Calculated properties

ωB97X-D3(BJ) predicts that the pre-reaction complex of the gas-phase protolysis WBr5 + N2H4 → W(NH2NH)Br4 + HBr (doublet state) has a d(W–Br) for the bond broken by the reaction of 2.46 Å, a MBO(W–Br) for the bond broken during the reaction of 1.06, a d(H–N) for the bond broken by the reaction of 1.02 Å, a MBO(H–N) for the bond broken during the reaction of 0.98, a W–N separation for the bond created by the reaction of 2.31 Å and a W-N Mayer bond order (bond formed by the reaction) of 0.57.